G0W0@ωB97X-D3(BJ)//ωB97X-D3(BJ) predicts that gaseous Fe(allyl) (name: (allyl)iron) (remark: not checked against measurements; a ground state's spin is unsure) has an electron binding energy of occupied level 19, numbered downward from the highest with degenerate levels taken together of 16.6 eV, an electron binding energy of occupied level 20, numbered downward from the highest with degenerate levels taken together of 18.9 eV, an electron binding energy of occupied level 21, numbered downward from the highest with degenerate levels taken together of 21.8 eV and an electron binding energy of occupied level 22, numbered downward from the highest with degenerate levels taken together of 25.5 eV.
G0W0@ωB97X-D3(BJ)//ωB97X-D3(BJ) predicts that gaseous Si(NMe2)2(OEt) (name: bis(dimethylamido)(ethoxo)silicon) (remark: not checked against measurements) has an electron binding energy of occupied level 19, numbered downward from the highest with degenerate levels taken together of 22.8 eV, an electron binding energy of occupied level 20, numbered downward from the highest with degenerate levels taken together of 24.0 eV, an electron binding energy of occupied level 21, numbered downward from the highest with degenerate levels taken together of 27.6 eV and an electron binding energy of occupied level 22, numbered downward from the highest with degenerate levels taken together of 30.7 eV.
G0W0@ωB97X-D3(BJ)//ωB97X-D3(BJ) gives gaseous Mn(OH)(Me-amd) (name: (N,N'-dimethylacetamidinato)(hydroxo)manganese) (remark: not checked against measurements) an electron binding energy of occupied level 19, numbered downward from the highest with degenerate levels taken together of 14.4 eV, an electron binding energy of occupied level 20, numbered downward from the highest with degenerate levels taken together of 14.8 eV, an electron binding energy of occupied level 21, numbered downward from the highest with degenerate levels taken together of 14.9 eV, an electron binding energy of occupied level 22, numbered downward from the highest with degenerate levels taken together of 15.3 eV, an electron binding energy of occupied level 23, numbered downward from the highest with degenerate levels taken together of 15.7 eV and an electron binding energy of occupied level 24, numbered downward from the highest with degenerate levels taken together of 16.3 eV.
G0W0@ωB97X-D3(BJ)//ωB97X-D3(BJ) gives gaseous B(NH2)(NHtBu)2 (name: aminobis(tert-butylamino)borane) (remark: not checked against measurements) an electron binding energy of occupied level 19, numbered downward from the highest with degenerate levels taken together of 22.2 eV, an electron binding energy of occupied level 20, numbered downward from the highest with degenerate levels taken together of 24.1 eV, an electron binding energy of occupied level 21, numbered downward from the highest with degenerate levels taken together of 26.3 eV, an electron binding energy of occupied level 22, numbered downward from the highest with degenerate levels taken together of 27.1 eV and an electron binding energy of occupied level 23, numbered downward from the highest with degenerate levels taken together of 27.7 eV.